## Ac2O2Te (space group I4/mmm)
r2SCAN meta-GGA results
hole mass (in the ab plane): 0.45 m_e
hole mass (along c): 3.0 m_e

## Li5Ni5Sn2O12 (space group C2)
r²SCAN+U results
hole mass (at 29° from the normal to the bc plane): 4.6 m_e
hole mass (at 4° from [10−1]): 16 m_e
hole mass (along b): 35 m_e

## C14H19N7 (space group P-1)
r²SCAN+rVV10 results
hole mass (at 22° from [10−1]): 6.6 m_e
hole mass (at 13° from [101]): 15 m_e
hole mass (at 19° from [1−10]): 28 m_e

## NaInGa2Br8 (space group P-3)
r²SCAN+rVV10 results
hole mass (in the ab plane): 2.7 m_e
hole mass (along c): 19 m_e

## Cs2YGaBr6 (space group P21/c)
r²SCAN+rVV10 results
hole mass (at 20° from the normal to the bc plane): 0.79 m_e
hole mass (at 20° from c): 0.81 m_e
hole mass (along b): 0.89 m_e

## Li2MgZrO4 (space group I-4m2)
r2SCAN meta-GGA results
hole mass (in the ab plane): 1.1 m_e

## C3H4FeO5 (space group Pc)
r²SCAN+U+rVV10 results
hole mass (along c): 20 m_e

## Li2LaYSe4 (space group P2/m)
r2SCAN meta-GGA results
hole mass (normal to the bc plane): 0.43 m_e
hole mass (along c): 2.0 m_e
hole mass (along b): 2.1 m_e

## Sr2PdSn2O8 (space group C2/m)
r2SCAN meta-GGA results
hole mass (at 3° from the normal to the bc plane): 12 m_e
hole mass (along b): 14 m_e
hole mass (at 3° from c): 17 m_e

## Ag5BiS4 (space group Immm)
r2SCAN meta-GGA results
hole mass (along a): 0.21 m_e
hole mass (along b): 0.26 m_e
hole mass (along c): 18 m_e

## layered perovskite Li2La2Ti3O10
r2SCAN meta-GGA results
hole mass (in the ab plane): 2.0 m_e
hole mass (along c): 13 m_e

## NaNbSeS (space group P63mc)
r2SCAN meta-GGA results
hole mass (in the ab plane): 0.82 m_e
hole mass (along c): 0.55 m_e

## RbPb3Br7 (space group C2/m)
r²SCAN+rVV10 results
hole mass (along b): 0.70 m_e
hole mass (at 18° from [101]): 1.7 m_e
hole mass (at 3° from [10−1]): 2.6 m_e

## LiUO2(PO4) (space group P-1)
r2SCAN meta-GGA results
hole mass (at 23° from [1−10]): 3.3 m_e
hole mass (at 27° from the normal to the ac plane): 4.2 m_e
hole mass (at 9° from [101]): 12 m_e

## Sn3O4 (space group P42/mbc)
r2SCAN meta-GGA results
hole mass (in the ab plane): 1.4 m_e
hole mass (along c): 1.4 m_e

## ordered Ba0.2Sr0.4Ca0.4F2 (space group I4/mmm)
r2SCAN meta-GGA results
hole mass (in the ab plane): 15 m_e
hole mass (along c): 10 m_e

## Sr3P3N7 (space group P2/c)
r2SCAN meta-GGA results
hole mass (at 8° from c): 0.97 m_e
hole mass (at 8° from the normal to the bc plane): 1.4 m_e
hole mass (along b): 16 m_e

## BaAu2Te2 (space group I41/amd)
r²SCAN+rVV10 results
hole mass (in the ab plane): 0.47 m_e
hole mass (along c): 0.65 m_e

## PdSCl2 (space group P-1)
r²SCAN+rVV10 results
hole mass (at 15° from [11−1]): 1.5 m_e
hole mass (at 4° from [111]): 7.7 m_e
hole mass (at 21° from [1−10]): 16 m_e

## CsInCl2 (space group C2/m)
r²SCAN+rVV10 results
hole mass (along b): 0.76 m_e
hole mass (at 7° from c): 1.4 m_e
hole mass (at 7° from the normal to the bc plane): 6.5 m_e

## CsLiCeBr6 (space group P-31c)
r²SCAN+rVV10 results
hole mass (in the ab plane): 8.0 m_e
hole mass (along c): 26 m_e

## Ag3(AsF6)I2 (space group C2/m)
r²SCAN+rVV10 results
hole mass (along c): 0.42 m_e
hole mass (along b): 0.99 m_e
hole mass (along a): 2.5 m_e

## C11H9BrN2O2 (space group P-1)
r²SCAN+rVV10 results
hole mass (at 9° from [11−1]): 3.0 m_e
hole mass (at 27° from a): 3.6 m_e

## Ba2IrO5 (space group Pnma)
r2SCAN meta-GGA results
hole mass (along b): 1.7 m_e
hole mass (along a): 10 m_e

## KSnO2 (space group P-1)
r2SCAN meta-GGA results
hole mass (at 13° from the normal to the ac plane): 1.3 m_e
hole mass (at 13° from [101]): 2.3 m_e
hole mass (at 9° from [10−1]): 30 m_e

## Ag2SnSe2S (space group Cmc21)
r²SCAN+rVV10 results
hole mass (along a): 1.2 m_e
hole mass (along c): 1.2 m_e
hole mass (along b): 2.3 m_e

## PbTaNbO6 (space group P-31c)
r2SCAN meta-GGA results
hole mass (in the ab plane): 0.74 m_e
hole mass (along c): 0.61 m_e

## Zn2ScSbO6 (space group R3)
r2SCAN meta-GGA results
hole mass (in the ab plane): 3.8 m_e
hole mass (along c): 5.3 m_e

## CuFeO(PO4) (space group Pnma)
r²SCAN+U results
hole mass (along b): 2.1 m_e
hole mass (along a): 15 m_e

## Sr4Nb2O9 (space group C2/c)
r2SCAN meta-GGA results
hole mass (along [10−1]): 8.7 m_e
hole mass (along b): 23 m_e

## BaAl4Sb2O12 (space group I4/m)
r2SCAN meta-GGA results
hole mass (in the ab plane): 2.3 m_e
hole mass (along c): 2.7 m_e

## Ba3UZrS6 (space group R-3c)
r²SCAN+rVV10 results
hole mass (in the ab plane): 13 m_e
hole mass (along c): 0.37 m_e